Computed values

PBEsol+SOC run on VH4O2ICl in Cm, #8 (remark: not the ground state; doubtful: the cell and its end members may not have kept one structure) finished: mixing energy relative to VH4O2Cl2 and VH4O2I2 in the C2/m structure = 21.19 meV/atom
PBEsol+SOC run on RhLiRb2H6 in P-3m1, #164, neutral V_Rh center, 60-site supercell finished: cell spin magnetic moment = 2.997 μB, maximum site-projected spin moment = 0.169 μB, maximum absolute local orbital moment = 0.005 μB